First-principles data

At the r²SCAN level, LiMn4AlAs4 in I-42m shows a maximum local magnetic moment of 3.96 Bohr magnetons, a saturation magnetization of 0.00 T and a ferromagnetic stabilization energy relative to the lowest competing magnetic order of -464 meV per magnetic atom.

At the r²SCAN+rVV10 level, BaCr2Sb2 in #139 shows a maximum local magnetic moment of 3.59 Bohr magnetons, a saturation magnetization of 0.00 T, a modulus of the electron spin polarization P(E_F) of 0.0 % and a ferromagnetic stabilization energy relative to the lowest competing magnetic order of -48 meV per magnetic atom.

According to r²SCAN, VMnSb4 in #97 has a maximum local magnetic moment of 3.71 Bohr magnetons, a saturation magnetization of 0.18 T and a modulus of the electron spin polarization P(E_F) of 29 %.

At the r²SCAN level, Ca3GdBi3 in #198 shows a maximum local magnetic moment of 7.10 Bohr magnetons, a saturation magnetization of 0.00 T and a ferromagnetic stabilization energy relative to the lowest competing magnetic order of -3 meV per magnetic atom.